transition-state theory on RPBE//r²SCAN+rVV10 predicts that the reaction H* + H* → H2(g) (recombinative desorption) at neighbouring atoms of two dimers in one row (Si-H and Si-H) on otherwise clean Si(001)-2×1, calculated in a cell of four dimers (1.18 nm² cell) (remark: r2SCAN+rVV10 missed its lab check on barriers; a bare dimer is flat rather than buckled in some state; a state with two lone dangling bonds may have a lower, spin-polarized form; an unconfirmed saddle) has a common logarithm of the reaction rate constant over the barrier (s⁻¹) at T = 400 °C of -0.8, a common logarithm of the reaction rate constant over the barrier (s⁻¹) at T = 600 °C of 2.7, a common logarithm of the reaction rate constant over the barrier (s⁻¹) at T = 800 °C of 4.9 and a common logarithm of the reaction rate constant over the barrier (s⁻¹) at T = 1000 °C of 6.4.
transition-state theory on r²SCAN+rVV10 predicts that the reaction Si2H5* + H* → SiH2* + SiH4(g) (elimination from an adsorbed fragment; the group's SiH3 leaves with the other site's H, and its Si atom bonds to that site) at the two atoms of one dimer (Ge-Si2H5 and Ge-H) on H-terminated Si(001)-(2×1) except at the reaction site (2.36 nm² cell) (remark: not checked against measurements; a lower path may exist) has a common logarithm of the reaction rate constant over the barrier (s⁻¹) at T = 400 °C of -2.1, a common logarithm of the reaction rate constant over the barrier (s⁻¹) at T = 600 °C of 1.9, a common logarithm of the reaction rate constant over the barrier (s⁻¹) at T = 800 °C of 4.4 and a common logarithm of the reaction rate constant over the barrier (s⁻¹) at T = 1000 °C of 6.1.
transition-state theory on rev-vdW-DF2//r²SCAN+rVV10 gives the etch step (*O)3SiCl + HF(g) + HF(g) → (*O)3SiF + HCl(g) + HF(g) (HF replacing Cl, with a second HF as the proton's relay) on (101) face of low cristobalite (SiO2) bearing 4.9 Cl atoms per nm² (1.63 nm² cell) (remark: r2SCAN+rVV10 missed its lab check on barriers) a log₁₀[k(25 °C)/s⁻¹] for reaction from the adsorbed complex of -4.9, a log₁₀[k(250 °C)/s⁻¹] for reaction from the adsorbed complex of 1.8 and a log₁₀[k(600 °C)/s⁻¹] for reaction from the adsorbed complex of 5.4.